Calculated properties

formula, symmetry, system, method, remark, result, experiment
KMgLaTeO6, F-43m, -, GGA-PBE, -, formation enthalpy -2.15 eV/atom, -
LiSbF4 (lithium tetrafluoroantimonate), "R-3m, #166", -, GGA-PBE, doubtful, average electron effective mass 1.40 mₑ, -
TiCr2Si6, C222, -, SevenNet-l3i5 (machine-learned potential), -, average volume per atom 12.7 Å³ per atom, -
RuCoNi2 intermetallic, "R-3m, #166", on the lattice of FeCoNi2, GGA-PBE, -, magnetic moment 0.60 μB per atom, -
ZrSi5N8, "Pm, #6", -, GGA-PBE, -, average nearest-neighbor distance at the 4-coordinate Zr site 1.998 angstrom, -
PdTeSe, P3m1, -, optB88-vdW, -, formation enthalpy -0.27 eV/atom, -
ZnO, F-43m, -1% biaxial strain in the (111) plane, DFT-LDA, -, theoretical band gap 0.58 eV, "unstrained ZnO (zinc blende, F-43m): band gap = 3.27 eV"
WReS4, -, sheet, DFT-LDA, -, density of states N(E) averaged over approximately E_F ± 0.2 eV 0.465 states/eV per atom, -